DFT results

Crystal, Case, Functional, Remark, Result
"Pca2₁ HfO2 with 3.12% Sr on cation sites, compensated by vacancies on 1.56% of O sites", "uniform switching with polar-spacer interchange, (001) film, ε_biax = -1%, one quasirandom Hf31SrO63 cell", HSE06 on r2SCAN+rVV10 geometries, -, calculated band gap (at the transition state) 5.61 eV
rutile TiO2 with 1 Mg_Ti and 2 H_i per 8-f.u. cell, "most stable ordering identified (Cm), optimized at zero stress", HSE06 on r2SCAN+rVV10 geometries, not checked against measurements, calculated band gap 3.98 eV